Simulation summary

WC predicts that SnGeSi4 in Imm2, No. 44 (remark: doubtful: it includes the strain energy of another functional's geometry) has a formation energy of 0.06 eV per atom. DFT-PBEsol predicts that ScGaAlN3 in P3m1 has a formation energy of -1.17 eV per atom. MACE-MPA-0 (machine-learned potential) predicts that Mn2FeNi in P4/mmm, No. 123 has a formation energy of 0.03 eV per atom. In experiments on HfO2 (phase not stated), the formation enthalpy is -271 kcal/mol (298 K). MACE-MPA-0 (machine-learned potential) gives rutile HfO2 a formation energy of -3.71 eV per atom. Measurements on SiC (β, cubic, F-43m) find a formation enthalpy of -65.3 kJ/mol, or -0.338 eV/atom (298 K). DFT-r2SCAN gives SiC in P6_3/mmc, No. 194 (remark: doubtful: it includes the strain energy of another functional's geometry) a formation energy of 0.54 eV per atom. Measurements on FeI2 (P-3m1) find a formation enthalpy of -24.2 kcal/mol (298 K). MACE-MPA-0 (machine-learned potential) gives CdI2-type FeI2 (remark: not the ground state; doubtful: it includes the strain energy of another functional's geometry) a formation energy of -0.19 eV per atom. DFT-PBEsol gives ordered In0.2Ga0.4Al0.4P in Imm2, No. 44 a formation energy of -0.42 eV per atom. PET-OMat-S (machine-learned potential) predicts that ordered Mg0.25Cd0.5Zn0.25Te in I-4, No. 82 has a formation energy of -0.57 eV per atom. MACE-MPA-0 (machine-learned potential) predicts that InAl5 in C2/m, No. 12 has a formation energy of 0.11 eV per atom. PET-OMat-S (machine-learned potential) predicts that IrPtSi2 in Pmc2_1, No. 26 has a formation energy of -0.72 eV per atom. Measurements on CaF2 (Fm-3m) find a formation enthalpy of -1219.6 kJ/mol (fluorite, 298 K). DFT-r2SCAN predicts that CaF2 in Fm-3m, No. 225 (remark: doubtful: it includes the strain energy of another functional's geometry) has a formation energy of -4.26 eV per atom. SCAN gives ordered Ta2Mo0.5W0.5CN2 in Cm, No. 8 (remark: doubtful: it includes the strain energy of another functional's geometry) a formation energy of -0.89 eV per atom. DFT-PBE predicts that ordered Sn0.5Ge0.5F2 in C222_1, No. 20 (remark: doubtful: it includes the strain energy of another functional's geometry) has a formation energy of -2.16 eV per atom. r2SCAN+D3(BJ) predicts that an atomically thin sheet of CdTeMoO6 in P-42_1m, No. 113 (1-layer slab) has a formation energy of -1.65 eV per atom. DFT-r2SCAN predicts that In3GaN4 in Pm (remark: doubtful: it includes the strain energy of another functional's geometry) has a formation energy of -0.20 eV per atom. DFT (LDA) predicts that K2BiSbF12 in Cmmm, No. 65 has a formation energy of -2.50 eV per atom. Measurements on MgO (Fm-3m) find a formation enthalpy of -603 kJ/mol (from combustion enthalpy of the element). DFT-PBEsol gives h-MgO (remark: doubtful: it includes the strain energy of another functional's geometry) a formation energy of -2.72 eV per atom. PET-OMat-S (machine-learned potential) gives PtCo2Si6 in Immm a formation energy of -0.46 eV per atom. DFT-r2SCAN gives ordered Ga0.375Al0.625Sb in Cm, No. 8 a formation energy of -0.24 eV per atom. DFT-PBE gives VCr2Ta3C6 in P3 a formation energy of 0.05 eV per atom. SevenNet-l3i5 (machine-learned potential) predicts that ordered Ti0.75Zr0.25O2 in P-42m, No. 111 has a formation energy of -3.01 eV per atom. DFT-PBE gives an atomically thin sheet of NbWS4 (remark: doubtful: it includes the strain energy of another functional's geometry) a formation energy of -0.94 eV per atom. DFT (LDA) gives ordered BiSbSe0.5Te2.5 in R3m, No. 160 (remark: doubtful: it includes the strain energy of another functional's geometry) a formation energy of -0.19 eV per atom. DFT (LDA) gives PdNb2S6 in C2/m (remark: doubtful: it includes the strain energy of another functional's geometry) a formation energy of -1.01 eV per atom.